Simulation summary

MoO2 [P42/mnm], with the lattice vectors of VO2
functional: HSE06
lowest zone-centre optic mode frequency (negative when imaginary): -402.1 cm⁻¹

stannite Cu2HgSiTe4 [I-42m]
functional: HISS+SOC
calculated energy band gap: 0.99 eV

InAlBP3 [Pmn21]
functional: optPBE-vdW
enthalpy of formation: -0.25 eV per atom

Ag2Mg2In2TeSe5 [P1]
functional: r²SCAN
enthalpy of formation: -0.77 eV per atom

Zr2PtCuAl4 [Amm2]
functional: GGA-PBEsol
electrical resistivity at 300 K: 48.5 uOhm cm

Zr2SnAsTe2 [P-4m2]
functional: rVV10
D(E) averaged from about 0.2 eV below to about 0.2 eV above EF: 0.413 states/eV per atom
arithmetic mean of the Voigt and Reuss shear moduli: 36.46 GPa
E_VRH: 95.01 GPa
elastic stiffness constant C11: 111.3 GPa
elastic stiffness constant C12: 73.65 GPa
elastic stiffness constant C13: 58.73 GPa

K3Sc3Se2STe3 [Cm], uniaxially strained by +1.6% along [100], zero transverse strain
functional: HSE06
calculated min. direct gap: 2.325 eV

α-NaFeO2-type SrHfN2, (0001)-plane biaxial strain: -2%
functional: SCAN
V/N: 13.7 Å^3/atom

Hf2TiC2 [R-3m]
functional: r²SCAN
electrical resistivity at 300 K: 23.7 uOhm cm

ordered MgSe0.5Te0.5 [R-3m], external pressure of 4 GPa
functional: r²SCAN
lowest zone-centre optic mode frequency (negative when imaginary): 94.72 cm⁻¹

NaTlS [P3m1]
functional: r²SCAN
remark: without LO-TO splitting
maximum zone-center phonon frequency (no LO-TO splitting): 212 cm⁻¹

Nb3In [Cmmm]
functional: PBEsol+DMFT
largest paramagnetic-state d-shell local moment at long times: 0.120 Bohr magnetons
maximum instantaneous local moment of a d shell: 1.750 Bohr magnetons
mass enhancement m*/m: 1.115

HfZrCoNi [Amm2], (001)-plane biaxial strain: -2%
functional: r²SCAN
lowest zone-centre optic mode frequency (negative when imaginary): 104.8 cm⁻¹

Cs2LiLuCl6 [Fm-3m]
functional: GGA-PBEsol
V/N: 27.2 Å^3/atom

ordered NaSe0.75S0.25 [P3m1]
functional: SOGGA11-X
calculated energy band gap: 3.47 eV

Mg3Cu2ZnSi2 [P3m1]
functional: HSE06
D(E) averaged from about 0.2 eV below to about 0.2 eV above EF: 0.266 states/eV per atom

PdNi3Si2 [P4mm]
functional: r²SCAN
basal-plane ρe-ph at 300 K: 12.22 uOhm cm
phonon-limited electrical resistivity ρc at 300 K: 14.33 uOhm cm
electron-phonon coupling constant λ: 0.143
electron mean free path at 300 K: 21.80 nm

W3RuN4 [P-3m1]
functional: GGA-PBEsol
mass density: 14.81 g/cm^3
mean distance to the closest neighbouring atom: 2.138 Å
lattice parameter a: 2.840 Å
lattice parameter c: 11.37 Å
average distance from the W site to its 6 nearest neighbors: 2.150 Å

ZrNi2Zn3 [P6/mmm]
functional: r²SCAN
remark: doubtful: two programs disagree under PBEsol
lowest zone-centre optic mode frequency (negative when imaginary): 50.00 cm⁻¹

Ga3AsSb2 [P3m1], external pressure of 4 GPa
functional: HSE06
remark: doubtful
calculated min. direct gap: 0.211 eV

ScAl2N3 [P-6m2], uniaxially strained by +1.5% along [1-100], zero transverse strain
functional: r²SCAN
ΔE vs. the undeformed cell: 2.082 meV per atom
stress along the uniaxial loading direction (positive for tension): 4.247 GPa

K2Lu4TaNbO12 [Cm]
functional: GGA-PBEsol
static εr: 17.2

Ga4C3 [R-3m]
functional: PET-OMat-S (machine-learned potential)
lowest zone-centre optic mode frequency (negative when imaginary): 91.20 cm⁻¹

Mo3Cu [Immm], with the lattice vectors of Mo3Ag
functional: r²SCAN
electrical resistivity at 300 K: 35.5 uOhm cm